Simulation summary

*SiF3 → *SiF2 + *F over Mo(110) by harmonic transition-state theory on RPBE//rev-vdW-DF2 → log₁₀ of the forward rate constant k_f (s⁻¹) at 200 °C 6.1, log₁₀ of the forward rate constant k_f (s⁻¹) at 300 °C 7.3, log₁₀ of the forward rate constant k_f (s⁻¹) at 400 °C 8.2, log10 of the backward rate constant in site⁻¹ s⁻¹ at 300 °C and unit coverages 9.5
reaction Ru(EtCp)(dmpd)* → Ru(dmpd)* + (EtCp)* on Ru(0001) precovered with 10.1 H per nm², 1.59 nm² cell, dmpd: 2,4-dimethylpentadienyl by harmonic transition-state theory on RPBE//rev-vdW-DF2 (remark: the layer rearranges into a higher form than its reference, and a lower one may exist; the search may have missed a lower arrangement of the layer; DFT didn't follow the whole path; the saddle is mainly another motion than the bond's breaking; may be too fast, as any rise to the separated fragments isn't counted; the reactant is unbound in this method, so this means little) → log₁₀ of the forward rate constant k_f (s⁻¹) at 200 °C -8.0, log₁₀ of the forward rate constant k_f (s⁻¹) at 300 °C -4.3, log₁₀ of the forward rate constant k_f (s⁻¹) at 400 °C -1.8
detachment of the CH2CHCHCHCHCH ring from Rh(cyclo[CH2CHCHCHCHCH])* on Rh(111), with both the ring and Rh remaining adsorbed by harmonic transition-state theory on optB88-vdW//rev-vdW-DF2 (remark: the same calculation in rev-vdW-DF2 missed its lab check on barriers; DFT didn't follow the whole path) → log₁₀ of the forward rate constant k_f (s⁻¹) at 200 °C 4.4, log₁₀ of the forward rate constant k_f (s⁻¹) at 300 °C 5.9, log₁₀ of the forward rate constant k_f (s⁻¹) at 400 °C 6.9, log10 of the backward rate constant in site⁻¹ s⁻¹ at 300 °C and unit coverages 5.8
*CH2CHCH → *CH2CHC + *H over Ir(211) by harmonic transition-state theory on RPBE//rev-vdW-DF2 → log₁₀ of the forward rate constant k_f (s⁻¹) at 200 °C 4.1, log₁₀ of the forward rate constant k_f (s⁻¹) at 300 °C 5.7, log₁₀ of the forward rate constant k_f (s⁻¹) at 400 °C 6.8, log10 of the backward rate constant in site⁻¹ s⁻¹ at 300 °C and unit coverages 3.7
the reaction SiCl2CH3* → CH3* + SiCl2* on Ru/Si-terminated CsCl-type RuSi(110) by harmonic transition-state theory on r2SCAN+rVV10//rev-vdW-DF2 (remark: the same calculation in rev-vdW-DF2 missed its lab check on barriers) → log₁₀ of the forward rate constant k_f (s⁻¹) at 200 °C -0.5, log₁₀ of the forward rate constant k_f (s⁻¹) at 300 °C 1.7, log₁₀ of the forward rate constant k_f (s⁻¹) at 400 °C 3.3, log10 of the backward rate constant in site⁻¹ s⁻¹ at 300 °C and unit coverages 8.7